amorphous Si3N4 with 4.3 NH2 and 4.3 NH per 100 Å² of surface, bis(tert-butylimido)bis(dimethylamido)molybdenum adsorbed, supercell area of 2.33 nm²; optB88-vdW//r2SCAN+rVV10 (remark: not checked against measurements; one patch of a glass that a learned potential made; the slab has a lower form); molecular adsorption energy (negative if bound) -1.30 eV
methylated amorphous SiO2 with 2.8 Si-CH3/nm² and 1.4 OH/nm² (model of SiOCH), HCOOH adsorbed, supercell area of 1.45 nm²; HSE06-D3(BJ)//r2SCAN+rVV10 (remark: not checked against measurements; one patch of a glass that a learned potential made; the slab may have a lower form); molecular adsorption energy (negative if bound) -0.77 eV
clean Cu(111) surface, (cyclopentadienyl)tris(dimethylamido)hafnium adsorbed on a full inhibitor layer of ethanethiol (bound by EtSH → C2H5S* + ½ H2; 6.1 per nm²), supercell area of 1.48 nm²; optB88-vdW//r2SCAN+rVV10 (remark: not checked against measurements); molecular adsorption energy (negative if bound) -0.71 eV
amorphous HfO2 with 6.7 OH per nm², (cyclopentadienyl)tris(dimethylamido)hafnium adsorbed on a full inhibitor layer of ethanethiol (bound by EtSH + OH* → C2H5S* + H2O; 3.3 per nm²), 1.19 nm² cell; r2SCAN+rVV10 (remark: not checked against measurements; one patch of a glass that a learned potential made); molecular adsorption energy (negative if bound) -0.89 eV
non-crystalline Al2O3 with 7.2 surface OH groups per square nanometer, bis(cyclopentadienyl)dihydridomolybdenum adsorbed on a full inhibitor layer of (dimethylamino)trimethylsilane (bound by SiMe3(NMe2) + H* → SiC3H9* + C2H7N; 2.7 per nm²), supercell area of 1.11 nm²; r2SCAN+rVV10 (remark: not checked against measurements; one patch of a glass that a learned potential made; the slab has a lower form); molecular adsorption energy (negative if bound) -0.64 eV
clean W(110) surface, 2,2,6,6-tetramethyl-3,5-heptanedione (enol) adsorbed, supercell area of 1.48 nm²; rev-vdW-DF2//r2SCAN+rVV10 (remark: this method missed its lab check on desorption); molecular adsorption energy (negative if bound) -2.68 eV
amorphous MoO3 with 4.1 OH per nm² (a model of molybdenum's native oxide), MoCl5 adsorbed on a full inhibitor layer of butanethiol (bound by BuSH + OH* → C4H9S* + H2O; 4.1 per nm²), 1.46 nm² cell; rev-vdW-DF2//r2SCAN+rVV10 (remark: not checked against measurements; one patch of a glass that a learned potential made); molecular adsorption energy (negative if bound) -0.69 eV
clean (100)-oriented TiN surface, tricarbonyl(trimethylenemethane)ruthenium adsorbed on a full inhibitor layer of butanethiol (bound by BuSH → C4H9S* + ½ H2; 5.6 per nm²), supercell area of 1.78 nm²; rev-vdW-DF2//r2SCAN+rVV10 (remark: not checked against measurements; its electronic state is in doubt; the reference layer relaxed to a lower form); molecular adsorption energy (negative if bound) -0.25 eV